First-principles data

* Sr2Mg2ZnCu3Si4 (Cm): r²SCAN θ_D^el 417.3 K